## BaLi2SiTe4 [I-42m]
AMSET without the carriers' screening of phonons (r2SCAN's bands fitted to HSE06's, with spin-orbit coupling) results
mobility of electrons at 900 K by AMSET: 18 cm²/(V s)
peak power factor with electrons at 900 K by AMSET: 4.6 μW/(cm K²)
Seebeck coefficient with 10¹⁹ electrons per cm³ at 900 K by AMSET: -312 μV/K
peak figure of merit with electrons at 900 K for an assumed lattice: 0.32
mobility of electrons at 900 K by AMSET along the second-best axis: 16 cm²/(V s)
rate at which polar phonons scatter electrons in the pure crystal at 900 K: 258.6 per ps

## SnGe2O6 [Pbcn]
r²SCAN results
net moment: 0.00 μB per atom

## Ti2Mo2C3 (titanium molybdenum carbide) [C2/m], (201)-oriented surface
GGA-PBEsol results
surface energy: 2.65 J/m²

## α-Ga2O3 [R-3c]
HSE06 with spin-orbit coupling, on the junction's k-mesh results
computed band gap of the junction's crystal, with spin-orbit coupling: 4.70 eV

## ordered TiIn0.2Al0.8 [P4/mmm], (001)-oriented surface
r²SCAN results
surface energy: 1.74 J/m²

## chalcopyrite SnBeAs2 [I-42d]
r²SCAN results
lattice thermal conductivity in its best direction at 300 K by the Boltzmann equation in r2SCAN: 26.68 W/(m K)
rise in the lattice thermal conductivity in r2SCAN at 300 K with one isotope of each element: 7.0 %

## D019 GaFe3
r²SCAN results
density: 8.07 g/cm³
energy above competing phases: 38 meV/atom
cohesive energy: 4.30 eV/atom
states at Fermi level: 0.49 per eV per atom

## NaZn2Al4 [Cmmm], (100) surface
r²SCAN results
work function: 3.89 eV

## Sr2Sn intermetallic [Pnma], temperature: 900, bands: hse06, doping: 20
r2SCAN's bands fitted to HSE06's (with spin-orbit coupling) results
band gap of the bands used, in HSE06 with spin-orbit coupling, negative for an overlap: 0.57 eV

## Cu2SnSeS2 [Cc]
r2SCANh results
net moment: 0.00 μB per atom

## rutile-type ZrO2 [P42/mnm]
an optimally tuned hybrid with spin-orbit coupling results
computed band gap: 5.81 eV
experiment: ZrO2 (phase not stated): band gap = 5.8 eV (gate oxide)

## Pt3Te2 [Cmcm]
r²SCAN results
energy of formation: -0.07 eV per atom

## InGeO3 [P-31m]
evGW0 results
computed band gap: 3.72 eV

## BeAg2GeO4 [I-4]
r²SCAN results
shear modulus: 32 GPa
Young's modulus: 90 GPa

## Na3AgSn2O6 (sodium silver tin oxide) [C2/m]
r2SCANh results
remark: without LO-TO splitting
top optical phonon: 571 cm⁻¹

## trirutile ZnSb2O6
r2SCAN with independent particles and HSE06's gap results
Abbe number: 28.5
spread of the onset of absorption between polarisations: 0.47 eV
electronic permittivity by independent particles: 3.86
limiting solar efficiency of a film 500 nm thick: 1.1 %
absorption coefficient at 589 nm: 0.00 per μm

## CdCu2GeTe3S [Cm]
Boltzmann equation in r2SCAN results
share of the lattice thermal conductivity that is tunnelling between modes at 300 K by the Boltzmann equation in r2SCAN: 1.75 %
ratio of the best direction's lattice thermal conductivity to the worst's at 300 K by the Boltzmann equation in r2SCAN: 1.26
lattice thermal conductivity in its worst direction at 300 K by the Boltzmann equation in r2SCAN: 3.36 W/(m K)
mean width of the phonons, as a share of their frequency, at 300 K by the Boltzmann equation in r2SCAN: 2.06 %
mean lattice thermal conductivity in r2SCAN at 300 K: 3.8 W/(m K)

## K2MgTe2 (potassium magnesium telluride) [Ibam], (010)-oriented surface
r2SCAN+rVV10 results
surface energy: 0.23 J/m²

## cation-ordered rock-salt NbLi3O4
HSE results
net moment: 0.00 μB per atom

## Sb2AsS2 [C2/m], temperature: 300
HSE06+D3 results
lattice thermal conductivity in its best direction at 300 K by the Boltzmann equation in HSE06: 2.68 W/(m K)
mean lattice thermal conductivity with one isotope of each element at 300 K by the Boltzmann equation in HSE06: 1.41 W/(m K)
share of the heat-carrying phonons' scattering that is by four-phonon collisions at 300 K by the Boltzmann equation in HSE06: 26.0 %
free path beyond which half of the heat is carried at 300 K by the Boltzmann equation in HSE06: 8.4 nm
lattice thermal conductivity along a at 300 K by the Boltzmann equation in HSE06: 0.75 W/(m K)
lattice thermal conductivity along b at 300 K by the Boltzmann equation in HSE06: 2.68 W/(m K)

## BiBO3 [P21/c]
r2SCANh results
computed least direct gap: 4.44 eV
computed band gap with spin-orbit coupling: 4.01 eV
density: 6.80 g/cm³
energy above competing phases: 0 meV/atom

## Ca5(PO4)3F [P63/m]
r²SCAN results
density: 3.21 g/cm³
energy above competing phases: -40 meV/atom
cohesive energy: 5.90 eV/atom
experiment: density = 3.2 g/cm³ (fluorapatite, 298 K)

## 2H-LiNbSe2 [P63/mmc], carriers: holes
HSE results
hole mass in HSE06, in the lightest direction: 0.59 mₑ
hole mass in HSE06, in the heaviest direction: 0.67 mₑ
assured density-of-states mass of the holes in HSE06: 0.61 mₑ
complexity factor of the holes in HSE06: 1.0
assured complexity factor of the holes in HSE06: 1.0
least vertical distance from the holes' band to the next, near its edge, in HSE06: 0.60 eV

## AuNi2TeO6 [P1]
Boltzmann equation in the hybrid HSE06 results
share of the lattice thermal conductivity that is tunnelling between modes at 300 K by the Boltzmann equation in HSE06: 3.62 %
mean width of the phonons, as a share of their frequency, at 300 K by the Boltzmann equation in HSE06: 2.04 %